When Ba₃In(BO₃)₃ (R3̄, no. 148) is calculated with r2SCAN, the EFG Vzz (Ba) is -8.86 ×10²¹ V/m², the ηQ(Ba) is 0.51, the magnitude of the Ba quadrupole coupling constant is 50.6 MHz, the highest Ba NQR frequency is 26.4 MHz, the EFG Vzz (B) is 2.68 ×10²¹ V/m² and the ηQ(B) is 0.16.
We ran r2SCAN on HfVGaN (P3̄m1, no. 164) and found that its Ga 4p electron count per atom (filled states) is 2.2, its barycentre of the filled part of the Ga 4p band referenced to the Fermi energy is -2.89 eV, its N 2p electron count per atom (filled states) is 4.1 and its barycentre of the filled part of the N 2p band referenced to the Fermi energy is -5.88 eV.